Simulation summary

crystal; space group; functional; result
calcium ruthenium oxide (Ca3RuO6); P2_1/c; r2SCAN; "crystal density 4.17 g cm⁻³; E_hull (compound itself excluded from the hull) 8 meV per atom; energy of cohesion 5.37 eV atom⁻¹; electronic density of states at the Fermi level N(E_F) 0.38 per eV per atom"
Ba3Si6O12N2; P-3; r2SCAN; "separation between the STH level and the top of the valence band 1.77 eV; self-trapped hole (STH) binding energy 0.71 eV; depth of the self-trapped hole level on O 0.00 eV"